Simulation summary

r2SCAN0 run on rhombohedral AlGa₄P₄Sb (#160) finished: theoretical smallest direct gap = 1.418 eV
WC run on trigonal MgZn₂S₂Se (#156) finished: theoretical band gap = 1.56 eV
PBEsol run on Cs2SeI4 (I4/mmm), on the lattice of Cs2TeI4 finished: lowest optical phonon at the zone centre (negative if imaginary) = 15.46 cm⁻¹
OFR2 run on hexagonal MgHg₂Se₃ (#186) finished: formation energy = -0.57 eV per atom